First-principles data

CuHg2AlS4 (space group I-4); an optimally tuned hybrid with spin-orbit coupling; computed band gap 1.6 eV
La₂ThS₅ (space group Pnma); r²SCAN; computed band gap 1.8 eV